- C5H6ClN3 in P2_1/c: r²SCAN+rVV10 E_form -0.04 eV per atom
- C23H30O9 in P1: r²SCAN+rVV10 E_form -0.32 eV per atom
- cesium potassium neptunium oxide (CsKNp2O7) in P4/mmm: r²SCAN+U E_form -2.76 eV per atom
- Sr-Pd-Pt compound SrPdPt in Imma: DFT (r2SCAN) E_form -0.81 eV per atom
- C22H32N2O11 in P1: r²SCAN+rVV10 E_form -0.46 eV per atom
- cerium cadmium iodide (CeCdI6) in P-31m: r²SCAN+rVV10 E_form -1.04 eV per atom
- scandium aluminum silicide (Sc4Al3Si) in Pmm2: DFT (r2SCAN) E_form -0.51 eV per atom
- Pt-Zn-Ga compound Pt5ZnGa2 in Cmmm: DFT (r2SCAN) E_form -0.59 eV per atom